DFT results

| formula | space group | system | method | remark | Franck–Condon shift d_FC in charge state +4, from the geometry of charge state +3 [eV] | Huang–Rhys factor in charge state +4, starting from the geometry of charge state +3 | effective phonon frequency ħΩ for charge state +4 in the +4/+3 configuration coordinate diagram [meV] | Franck–Condon shift d_FC in charge state +3, from the geometry of charge state +4 [eV] | Huang–Rhys factor in charge state +3, starting from the geometry of charge state +4 | effective phonon frequency ħΩ for charge state +3 in the +4/+3 configuration coordinate diagram [meV] |
|---|---|---|---|---|---|---|---|---|---|---|
| monoclinic HfO2 | P21/c | P on O's site, on the O site with 4 Hf neighbours at a mean 2.20 Å, net spin 1 μB at charge +4 and 0 μB at charge +3 | HSE06 | it has rearranged away from the named sites; one charge is never the lowest (negative U); such values missed their lab check | 0.95 | 25 | 30 | 0.96 | 26 | 30 |